1. rutile GeO2 in P42/mnm, Cu on Ge's site, charge -2, spin 1/2, about C2h symmetry, nucleus: Cu with 6 O at 1.95 to 2.05 Å, part of the defect and with the most spin: PBEsol on HSE06 geometries (remark: transition-metal guests' couplings missed their lab check; the orbital term is left out, and may be large) anisotropic part (A∥ − A_iso)/2 of the ⁶³Cu hyperfine interaction 170 MHz
2. α-quartz SiO2 in P3221, C on O's site next to interstitial Cu, charge +2, spin 1/2, about C1 symmetry, nucleus: Cu with 2 O at 1.86 to 1.89 Å and 1 C at 2.11 Å, part of the defect, 2.11 Å from the atom with the most spin: DD-PBE0 on HSE06 geometries (remark: transition-metal guests' couplings missed their lab check; may be spin-contaminated; the orbital term is left out, and may be large) anisotropic part (A∥ − A_iso)/2 of the ⁶³Cu hyperfine interaction -253 MHz
3. corundum (alumina), Ca–Cu defect pair (Ca_Al–Cu_i), charge +1, spin 1/2, about C1 symmetry, nucleus: Cu with 6 O at 1.86 to 2.03 Å and 2 Al at 2.23 to 2.27 Å, part of the defect and with the most spin: r²SCAN on HSE06 geometries (remark: transition-metal guests' couplings missed their lab check; the orbital term is left out, and may be large) anisotropic part (A∥ − A_iso)/2 of the ⁶³Cu hyperfine interaction 257 MHz